First-principles data

[DFT (PBEsol)] NH2/NH3-terminated AlN(0001) (3:1 ratio, all surface Al atoms capped), band of the N-H stretch of hydrogen-bonded NH2 bonded to Al (3 modes per cell), 1.0 nm² cell (remark: the slab has an unscreened polarization field): mean internuclear distance r of the bonds taking part in the stretch = 1.036 angstrom